DFT results

* aqueous [In(C7H6N2)(H2O)5]³⁺ ion, octahedral, singlet, ligand bound by 1 ring N, protonated at ring N; ligand, in any protonation state: benzimidazole: ωB97M-V/SMD//B3LYP-D4 with no outer waters WBI between In and the donor N atom in the ligand ring 0.46, smallest Wiberg bond order among the In–OH2 bonds 0.31, max Wiberg BO for In–aqua bonds 0.32
* [In(C6H4N3)(H2O)6]2+ in water, pentagonal bipyramidal, singlet, ligand bound by 1 ring N; ligand, in any protonation state: benzotriazole: ωB97M-V/SMD//B3LYP-D4 with no outer waters WBI between In and the donor N atom in the ligand ring 0.48, smallest Wiberg bond order among the In–OH2 bonds 0.24, max Wiberg BO for In–aqua bonds 0.33